Calculated properties

## ordered Mg0.75Cd0.25Te in P-43m, No. 215, lithium substituting for magnesium, alloy with ordered site occupancies
DD-RSH-CAM results
distance between Li and its nearest neighbor Te in the +1 charge state: 2.60 Å
off-centre displacement of the Li atom at charge +1: 0.55 Å